| compound | symmetry | case | theory | remark | magnetization M [Bohr magnetons per atom] | expt. |
|---|---|---|---|---|---|---|
| Co2Ag3Al3 | P4/mmm, tetragonal | P = 10 GPa | r2SCAN+rVV10 | - | 0.23 | - |
| Eu2Rh2Al8SiGe3 | I4mm, tetragonal | P = 4 GPa | r2SCAN meta-GGA | - | 0.86 | - |
| Co5PtNi2 | I4/mmm, tetragonal | - | HSEsol | - | 1.46 | - |
| LiMnAu4Zn2 | P4/mmm | on the lattice of MnFeAu4Zn2 | DFT (PBEsol) | - | 0.50 | - |
| Mn3AlTe6 | Pm, monoclinic | P = 4.5 GPa | DFT (PBEsol) | - | 0.89 | - |
| TiFe2Al | P4/mmm | - | DFT (PBEsol) | - | 0.17 | TiFe2Al (phase not stated): saturation moment per atom 0.0275 μB (4.2 K) |
| Fe4NiGa2 | R-3m, rhombohedral | biaxial ε∥ = -1.5%, (0001) plane | r2SCAN meta-GGA | - | 1.41 | - |
| C12H36Cl12O6S6Tc3 | P-1, triclinic | P = 3 GPa | r2SCAN+rVV10 | - | 0.12 | - |
| Pr2CuN3 | Immm, orthorhombic | - | DFT (PBEsol) | - | 0.50 | - |
| Mn3FeZn12 | Im-3m, cubic | - | DFT (PBEsol) | doubtful | 0.56 | - |
| Mn2Co3Si | Cmmm, orthorhombic | biaxial ε∥ = -3%, (001) plane | DFT (PBEsol) | - | 1.50 | - |
| Co2Ga2Se5 | P-3m1, trigonal | P = 3 GPa | rVV10 | - | 0.22 | - |